First-principles data

| Crystal | Symmetry | Functional | Total magnetic moment per atom [μB per atom] |
|---|---|---|---|
| V2B2As | No. 187 | DFT-PBE | 0.00 |
| Ni2SeI | Pmmn | r²SCAN+rVV10 | 0.20 |
| Hf2InC MAX phase | P63/mmc | DFT-r2SCAN | 0.00 |
| HgCuSbSe2S | No. 36 | r²SCAN+rVV10 | 0.00 |
| Pb3O2S | No. 139 | DFT-r2SCAN | 0.00 |
| Rb2AgFeCl6 | Fm-3m | r²SCAN+U | 0.00 |
| RbVCl3 | P63/mmc | DFT-PBE | 0.00 |
| CoB2O3F2 | No. 155 | r²SCAN+U+rVV10 | 0.00 |
| VMnNiO5 | No. 15 | r²SCAN+U | 0.25 |
| FeSn3O3N | Imm2 | r²SCAN+rVV10 | 0.00 |
| Rh3Y2La5 | No. 199 | DFT-r2SCAN | 0.14 |
| Mg6CsSe6Br | No. 44 | r²SCANh | 0.00 |
| CsLuO2 | P63/mmc | DFT-PBE | 0.00 |
| CoOs3Ir6 | P4/nmm | DFT-r2SCAN | 0.24 |
| RbSb | No. 12 | r²SCAN+rVV10 | 0.11 |
| Ni9Ti2Hf | No. 63 | DFT-r2SCAN | 0.00 |